First-principles data

We ran optB88-vdW on Sr3Al11 [C2/m] and found that its D(E) averaged from about 0.4 eV below to about 0.4 eV above EF is 0.387 states/eV per atom.

We ran r²SCAN on a neutral Pt antisite on the Bi site (site 1 of 2) in Bi5PtSr8 [#82] (periodic cell with 28 atoms) and found that its D(E) averaged from about 0.4 eV below to about 0.4 eV above EF is 0.477 states/eV per atom.

When anti-CdI2-type dititanium oxide is calculated with r²SCAN, the D(E) averaged from about 0.4 eV below to about 0.4 eV above EF is 0.359 states/eV per atom.

When Cu4TiMg [#216] is calculated with rev-vdW-DF2, the D(E) averaged from about 0.4 eV below to about 0.4 eV above EF is 0.707 states/eV per atom.

When a neutral Sr interstitial in Ba4Sr5Ir [I4/mmm] (30-atom cell) is calculated with EV93, the D(E) averaged from about 0.4 eV below to about 0.4 eV above EF is 1.194 states/eV per atom.

We ran optB88-vdW on S-site Te (next to 2 Mo and 1 V) in VMo2ZrS8 [#25] (1/16 substitution) and found that its D(E) averaged from about 0.4 eV below to about 0.4 eV above EF is 0.570 states/eV per atom.

When CuPt4La2Si3 [#21] is calculated with LDA, the D(E) averaged from about 0.4 eV below to about 0.4 eV above EF is 0.542 states/eV per atom.

We ran HSE on the neutral Pt vacancy in Bi6AuPt [#12] (periodic cell with 32 atoms) and found that its D(E) averaged from about 0.4 eV below to about 0.4 eV above EF is 0.409 states/eV per atom.

When Al-site Sn (4-fold site) in Al9Pd2Sr3 [#71] (5.56% Sn-doped) is calculated with HISS, the D(E) averaged from about 0.4 eV below to about 0.4 eV above EF is 0.309 states/eV per atom.

We ran r²SCAN+SOC on the neutral Zr vacancy in TiZrN [#12] (periodic cell with 36 atoms) and found that its D(E) averaged from about 0.4 eV below to about 0.4 eV above EF is 0.686 states/eV per atom.

We ran HSE on Al-site Sn in AlAu [#187] (1/12 substitution) and found that its D(E) averaged from about 0.4 eV below to about 0.4 eV above EF is 0.236 states/eV per atom.

When a neutral Sc-on-Sb antisite in ScPd5Sb [P4/mmm] (28-atom cell) is calculated with GGA-PBEsol, the D(E) averaged from about 0.4 eV below to about 0.4 eV above EF is 0.247 states/eV per atom.

We ran HSE on Cr substituting for Cu in L11 PtCu [R-3m] (1 in 16) and found that its D(E) averaged from about 0.4 eV below to about 0.4 eV above EF is 0.383 states/eV per atom, its spin polarisation in the vicinity of the Fermi level is 9.14 % and its largest atomic spin magnetic moment is 3.555 μ_B.

We ran GGA-PBEsol on the neutral Se vacancy (site 1 of 2) in BiLa4AsSe2 [#10] (periodic cell with 32 atoms) and found that its D(E) averaged from about 0.4 eV below to about 0.4 eV above EF is 0.535 states/eV per atom.

When BiPt28Si41 [#174] is calculated with r²SCAN-L, the D(E) averaged from about 0.4 eV below to about 0.4 eV above EF is 0.300 states/eV per atom.

When Al3Fe3Cu2 [#71] is calculated with GGA-PBEsol, the D(E) averaged from about 0.4 eV below to about 0.4 eV above EF is 0.940 states/eV per atom, the spin polarisation in the vicinity of the Fermi level is -49.48 % and the largest atomic spin magnetic moment is 1.426 μ_B.

We ran TM on a neutral Se vacancy (next to 4 Ni) in AuNi5Se8 [F-43m] (28-atom cell) and found that its D(E) averaged from about 0.4 eV below to about 0.4 eV above EF is 0.595 states/eV per atom.

We ran GGA-PBEsol on O-site N in PtCs4O4 [#87] (1/16 substitution) and found that its D(E) averaged from about 0.4 eV below to about 0.4 eV above EF is 0.709 states/eV per atom.

We ran HSE06+D3(BJ) on Se-site Sb (site 4 of 7) in Ta2Hf3S3Se7 [#156] (1/21 substitution) and found that its D(E) averaged from about 0.4 eV below to about 0.4 eV above EF is 0.295 states/eV per atom.

When Co2MnScC [#123] is calculated with vdW-DF, the D(E) averaged from about 0.4 eV below to about 0.4 eV above EF is 0.765 states/eV per atom, the spin polarisation in the vicinity of the Fermi level is -45.02 % and the largest atomic spin magnetic moment is 1.220 μ_B.

When RuCaB [#129] is calculated with r²SCAN, the D(E) averaged from about 0.4 eV below to about 0.4 eV above EF is 0.532 states/eV per atom, the shear modulus (VRH average) is 28.21 GPa, the Hill Young's modulus EH is 68.73 GPa, the elastic modulus C13 is 5.48 GPa, the elastic modulus C33 is 44.25 GPa and the elastic modulus C44 is 9.90 GPa.

We ran BEEF-vdW on Mo-site W (site 2 of 4) in Mo7V [#123] (1/28 substitution) and found that its D(E) averaged from about 0.4 eV below to about 0.4 eV above EF is 0.572 states/eV per atom.

When the neutral Y vacancy (next to 12 Ni, 1 Pt and 3 Y) in Ni8PtY3 [#8] (periodic cell with 36 atoms) is calculated with GGA-PBEsol (remark: doubtful: it relaxed to a cell whose proportions differ from the given one's by over 8%), the D(E) averaged from about 0.4 eV below to about 0.4 eV above EF is 1.137 states/eV per atom.

When Ni-site Pd in NiLaN [#131] (12.5% Pd-doped) is calculated with HSE, the D(E) averaged from about 0.4 eV below to about 0.4 eV above EF is 0.171 states/eV per atom.

When Pb2Zr6O [#128] is calculated with r²SCAN, the D(E) averaged from about 0.4 eV below to about 0.4 eV above EF is 0.650 states/eV per atom.

We ran MS-PBEl on Al-site Mo in D03 AlCu3 (1/8 substitution) and found that its D(E) averaged from about 0.4 eV below to about 0.4 eV above EF is 0.371 states/eV per atom, its spin polarisation in the vicinity of the Fermi level is -5.50 %, its net μ_spin per cell is 2.28 μ_B and its largest atomic spin magnetic moment is 1.344 μ_B.

When La2NiGa10 [I4/mmm] is calculated with r²SCAN+SOC, the D(E) averaged from about 0.4 eV below to about 0.4 eV above EF is 0.217 states/eV per atom.

We ran GGA-PBEsol on N substituting for O in SrAgO2 [P4/mmm] (1 in 16) and found that its D(E) averaged from about 0.4 eV below to about 0.4 eV above EF is 0.299 states/eV per atom.

When a neutral H interstitial in Mg9InSn2 [P4/mmm] (24-atom cell) is calculated with mBEEF (remark: doubtful), the D(E) averaged from about 0.4 eV below to about 0.4 eV above EF is 0.343 states/eV per atom.

We ran GGA-PBEsol on Sc3AgAl3Ge2 [P31m] and found that its D(E) averaged from about 0.4 eV below to about 0.4 eV above EF is 0.502 states/eV per atom.

When Se-site S in Zr2Se [#194] (1/8 substitution) is calculated with LDA, the D(E) averaged from about 0.4 eV below to about 0.4 eV above EF is 0.636 states/eV per atom.

When HfZrGa6 [P4/mmm] is calculated with LDA, the D(E) averaged from about 0.4 eV below to about 0.4 eV above EF is 0.381 states/eV per atom.